DFT results

| Compound | Case | Theory | Remark | Result |
|---|---|---|---|---|
| the aqueous cleavage of the Si-Br bond of SiH2(SiH3)-Br (a cluster model of silicon after a halogen's etch) by HF2⁻ | 3 further explicit waters, etchant at 1 mol/L, associative path | PBE0-D3(BJ)/SMD//B3LYP-D4 | this method missed its lab check; the change with temperature is unreliable; rough, as its top isn't a saddle | log10 of the Eyring rate per bond in s⁻¹ (80 °C, 1 mol/L of etchant) 7.1 |
| NH3-assisted SiH(OH)2-NHSiH3 + H2O reaction (aqueous Si–N cleavage, silicon nitride cluster model) | explicit solvation by 3 further H2O, 1 mol dm⁻³ etchant, by an associative mechanism | LC-ωPBE-D3(BJ)/SMD//B3LYP-D4 | this method missed its lab check; the change with temperature is unreliable; ωB97M-V's Si-N barriers are far below those from measured etch rates | log10 of the Eyring rate per bond in s⁻¹ (80 °C, 1 mol/L of etchant) 3.2 |
| the aqueous cleavage of the Si-Si bond of SiH(SiH3)2-SiH3 (a cluster model of silicon) by OH⁻ | 2 further explicit waters, etchant at 1 mol/L, associative path | LC-ωPBE-D3(BJ)/SMD//B3LYP-D4 | this method missed its lab check; the change with temperature is unreliable | log10 of the Eyring rate per bond in s⁻¹ (80 °C, 1 mol/L of etchant) 1.9 |
| Si-N bond breaking by aqueous NH4⁺/HF2⁻ etchant in the Si nitride model cluster Si(NH2)2(OH)-N(SiH3)2 | 3 additional explicit water molecules, 1 M preassociated etchant, associative pathway | ωB97M-V/C-PCM//B3LYP-D4 | this method missed its lab check; the change with temperature is unreliable; probably overstates the barrier, as another protonated group would leave first; another path, with a much lower barrier, may be taken instead; ωB97M-V's Si-N barriers are far below those from measured etch rates | log10 of the Eyring rate per bond in s⁻¹ (80 °C, 1 mol/L of preassociated etchant) 0.3 |
| wet-etch step in which HF in water breaks the Ge-O bond of the SiGe cluster model Ge(SiH3)3-OH | explicit solvation by 3 extra waters, 1 molar etchant, direct channel, not via an adduct | LC-ωPBE-D3(BJ)/SMD//B3LYP-D4 | this method missed its lab check; the change with temperature is unreliable | log10 of the Eyring rate per bond in s⁻¹ (80 °C, 1 mol/L of etchant) 1.4 |
| oxidation of GeH2(SiH3)-SiH3 (cluster representation of SiGe) at its Ge–Si bond by the aqueous H2O2/H3O⁺ system | 3 additional explicit water molecules, 1 M preassociated etchant, single-step oxidation | LC-ωPBE-D3(BJ)/SMD//B3LYP-D4 | this method missed its lab check; the change with temperature is unreliable; ωB97M-V's barriers for Ge and SiGe are far above those from measured etch rates | log10 of the Eyring rate per bond in s⁻¹ (80 °C, 1 mol/L of preassociated etchant) -10.2 |
| the aqueous cleavage of the Zr-N bond of ZrF3-NH2 (a cluster model of the oxidised surface of a nitride of Zr) by F⁻ | 3 further explicit waters, etchant at 1 mol/L, a path on which the metal first binds the new group | ωB97M-V/C-PCM//B3LYP-D4 | this method missed its lab check; the change with temperature is unreliable; the metal has fewer neighbors than in many solids, so may react far more easily than its film; the metal may hold too few waters; ωB97M-V's barriers on metals are below measured ones | log10 of the Eyring rate per bond in s⁻¹ (80 °C, 1 mol/L of etchant) 5.7 |
| water-induced Zr–O bond scission in aqueous Zr(OH)3-OZr(OH)3 (a molecular model of ZrO2) | hydrolysis in pure H₂O, 3 explicit waters in addition to the reactants | PBE0-D3(BJ)/SMD//B3LYP-D4 | this method missed its lab check; the change with temperature is unreliable; the metal has fewer neighbors than in many solids, so may react far more easily than its film; the metal may hold too few waters; ωB97M-V's barriers on metals are below measured ones; forms with a further bridge, which can be much lower, were left out | log10 of the Eyring rate per bond in s⁻¹ (80 °C, in pure water) 5.9; log10 of the Eyring rate per bond in s⁻¹ (160 °C, in pure water) 7.0 |